Calculations on initially bare ZrN(100), after replacing 1.2 N per nm² by 2 O each (0.84 nm² cell) with rev-vdW-DF2//r2SCAN+rVV10 yield a surface work function of 3.20 eV and a work function change relative to the unmodified surface of 0.48 eV.
With RPBE on rescaled r2SCAN geometries, we obtain for a self-supporting film (orientation (111), thickness 1.1 nm) of cubic osmium monosilicide in No. 221 (13-atomic-layer slab with two Si-terminated surfaces) (remark: this method missed its lab check on elements' work functions) a WF of 5.02 eV.
Calculations on a freestanding NW (wire axis ∥ [100], D = 0.58 nm) of orthorhombic hafnium disilicide in No. 63 (6 atoms/cell, cell formula Hf2Si4) with r2SCAN (remark: this method missed its lab check on elements' work functions; magnetic here, unlike the bulk, perhaps spuriously) yield a WF of 3.89 eV.
With PBEsol on rescaled r2SCAN geometries, we obtain for a self-supporting film (orientation (112), thickness 0.47 nm) of tetragonal Al3Hf in No. 139 (D0_22 structure, 2 atomic layers thick) (remark: this method missed its lab check on elements' work functions) a WF of 4.16 eV.